Pd8Rh9Mn4Mg12Sr2 (R3m, no. 160); r2SCAN+rVV10; density: 7.15 g/cm^3; signed distance to the hull of all other phases (positive above): 56 meV atom⁻¹; E_coh: 4.15 eV per atom; DOS at the Fermi level: 0.38 per eV per atom
UB6O12 (R-3, no. 148); r²SCAN; density: 2.85 g/cm^3; signed distance to the hull of all other phases (positive above): 98 meV atom⁻¹; E_coh: 6.64 eV per atom
T2-Al2MgC2; r2SCAN+rVV10; density: 2.99 g/cm^3; signed distance to the hull of all other phases (positive above): -40 meV atom⁻¹; E_coh: 5.14 eV per atom
ordered Hg0.75Zn0.25F (R-3, no. 148); r2SCAN+rVV10; density: 7.40 g/cm^3; signed distance to the hull of all other phases (positive above): 177 meV atom⁻¹; E_coh: 2.43 eV per atom
CuBa (P63/mmc, no. 194); GGA-PBEsol; density: 4.98 g/cm^3; signed distance to the hull of all other phases (positive above): -32 meV atom⁻¹; DOS at the Fermi level: 0.53 per eV per atom
In2Tl2Ca2N (P-3m1, no. 164); r²SCAN; density: 6.96 g/cm^3; signed distance to the hull of all other phases (positive above): 99 meV atom⁻¹; E_coh: 3.01 eV per atom; DOS at the Fermi level: 0.43 per eV per atom
VTe3 (Cmcm); r2SCAN+rVV10; density: 7.14 g/cm^3; signed distance to the hull of all other phases (positive above): 162 meV atom⁻¹; E_coh: 3.36 eV per atom; DOS at the Fermi level: 0.38 per eV per atom
PbCaN (P4/nmm, no. 129); r2SCAN+rVV10; density: 6.90 g/cm^3; E_coh: 3.98 eV per atom; DOS at the Fermi level: 0.289 per eV per atom
SrIr3GaAl2 (P4/nmm); r2SCAN+rVV10; density: 10.63 g/cm^3; signed distance to the hull of all other phases (positive above): 7 meV atom⁻¹; E_coh: 5.86 eV per atom; DOS at the Fermi level: 0.28 per eV per atom
Ta2Be3N4 (P63/mmc, no. 194); r²SCAN; density: 9.62 g/cm^3; signed distance to the hull of all other phases (positive above): 116 meV atom⁻¹; E_coh: 6.33 eV per atom
Cu3Ni (Pm-3m, no. 221); r²SCAN; density: 9.30 g/cm^3; signed distance to the hull of all other phases (positive above): 32 meV atom⁻¹; E_coh: 4.05 eV per atom; DOS at the Fermi level: 0.47 per eV per atom
Ga8SbAs7 (Pmn21); r²SCAN; density: 5.32 g/cm^3; signed distance to the hull of all other phases (positive above): 25 meV atom⁻¹; E_coh: 3.22 eV per atom
Li4Mg2SiTe2 (P-3m1); r²SCAN; density: 2.98 g/cm^3; signed distance to the hull of all other phases (positive above): 43 meV atom⁻¹; E_coh: 2.93 eV per atom
BeMn16Ca7As16 (Pm, no. 6); r²SCAN; density: 4.60 g/cm^3; signed distance to the hull of all other phases (positive above): 34 meV atom⁻¹; E_coh: 3.72 eV per atom
TiScLaSrO6 (Pc, no. 7); r2SCAN+U; density: 5.46 g/cm^3; signed distance to the hull of all other phases (positive above): 0 meV atom⁻¹
Ga4ZnNi4Co3 (P4/mmm, no. 123); r²SCAN; density: 8.91 g/cm^3; signed distance to the hull of all other phases (positive above): 44 meV atom⁻¹; E_coh: 4.05 eV per atom; DOS at the Fermi level: 0.58 per eV per atom
Bi2Si4O11 (P2/c, no. 13); r²SCAN; density: 4.32 g/cm^3; signed distance to the hull of all other phases (positive above): 97 meV atom⁻¹; E_coh: 5.66 eV per atom
Cr2Sc4Mn3O12 (I41/amd, no. 141); r²SCAN; density: 4.34 g/cm^3; signed distance to the hull of all other phases (positive above): 21 meV atom⁻¹; E_coh: 6.15 eV per atom
Ru2SrAs2 (I4/mmm, no. 139); HSE06; density: 7.52 g/cm^3; signed distance to the hull of all other phases (positive above): -138 meV atom⁻¹
BiTeO3I (P21/c, no. 14); r2SCAN+D4; density: 6.71 g/cm^3; signed distance to the hull of all other phases (positive above): -8 meV atom⁻¹
Na2Si4O9 (P63/m); r2SCAN+rVV10; density: 3.02 g/cm^3; signed distance to the hull of all other phases (positive above): 42 meV atom⁻¹; E_coh: 5.98 eV per atom [observed: Na2Si4O9 (ertixiite, Pa-3): density = 2.35 g/cm³]
GaInO3 (Pna21, no. 33); r²SCAN; density: 6.48 g/cm^3; signed distance to the hull of all other phases (positive above): 38 meV atom⁻¹; E_coh: 4.69 eV per atom
SnYLaBaOS (P4/nmm, no. 129); r2SCAN+rVV10; density: 5.45 g/cm^3; signed distance to the hull of all other phases (positive above): 94 meV atom⁻¹; E_coh: 5.55 eV per atom; DOS at the Fermi level: 0.15 per eV per atom
SnGeSbTe (R-3m); r2SCAN+rVV10; density: 6.40 g/cm^3; E_coh: 3.24 eV per atom; DOS at the Fermi level: 0.349 per eV per atom
Bi2Th (Pnma, no. 62); r2SCAN+rVV10; density: 11.27 g/cm^3; signed distance to the hull of all other phases (positive above): 8 meV atom⁻¹; E_coh: 4.46 eV per atom; DOS at the Fermi level: 0.10 per eV per atom
Sn2Ti6C (Fm-3m, no. 225); r²SCAN; density: 6.08 g/cm^3; signed distance to the hull of all other phases (positive above): 28 meV atom⁻¹; E_coh: 5.21 eV per atom; DOS at the Fermi level: 0.34 per eV per atom
Sc4MnMgS8 (F-43m, no. 216); r²SCAN; density: 2.85 g/cm^3; signed distance to the hull of all other phases (positive above): 0 meV atom⁻¹; E_coh: 5.16 eV per atom
anti-Ruddlesden–Popper Bi2Ca4O; r2SCAN+rVV10; density: 5.41 g/cm^3; signed distance to the hull of all other phases (positive above): -65 meV atom⁻¹; E_coh: 4.16 eV per atom
Rb2Ir2Pt2GeSiAs2 (C2); GGA-PBEsol; density: 8.90 g/cm^3; signed distance to the hull of all other phases (positive above): 90 meV atom⁻¹; DOS at the Fermi level: 0.29 per eV per atom
BiAsO4 (C2/c, no. 15); r²SCAN; density: 8.48 g/cm^3; signed distance to the hull of all other phases (positive above): 143 meV atom⁻¹; E_coh: 4.04 eV per atom [observed: BiAsO4 (phase not stated): density = 7.14 g/cm³]
La4YON4 (Cm); r2SCAN+rVV10; density: 6.86 g/cm^3; signed distance to the hull of all other phases (positive above): 30 meV atom⁻¹; E_coh: 6.34 eV per atom; DOS at the Fermi level: 0.18 per eV per atom
InCo4Pa (F-43m, no. 216); r²SCAN; density: 10.98 g/cm^3; signed distance to the hull of all other phases (positive above): 64 meV atom⁻¹; E_coh: 4.70 eV per atom; DOS at the Fermi level: 0.47 per eV per atom